First-principles data

Task: estimate the one-shot HSE06 on r2SCAN+rVV10 orbitals and geometries result for a t-HfO2 (112) slab in vacuum (P42/nmc, 8 cation layers) (indexed with a = 3.6 Å, b = 3.6 Å, c = 5.2 Å, coverage of 3 HCl per 36 Å² on each surface) (remark: not checked against measurements).
Answer: relative energy of the parent bulk polymorph, referenced to bulk monoclinic P21/c 155.5 meV per cation

Q: What does r2SCAN on r2SCAN+rVV10 geometries give for a t-ZrO2 (110) slab in vacuum (P42/nmc, 5 cation layers) (symmetry-restricted bare slab, Miller indices for a 3.6 × 3.6 × 5.2 Å cell) (remark: not checked against measurements)?
A: The relative energy of the parent bulk polymorph, referenced to bulk monoclinic P21/c is 79.8 meV per cation.

Task: estimate the LDA on r2SCAN+rVV10 geometries result for a free-standing (001) film of 4 cation layers cut from polar orthorhombic (Pca21) Hf0.5Zr0.5O2 (polar axis c, Hf and Zr in alternate planes, bare, faces named by its polarization as cut) (remark: not checked against measurements).
Answer: relative energy of the parent bulk polymorph, referenced to bulk monoclinic P21/c 43.9 meV per cation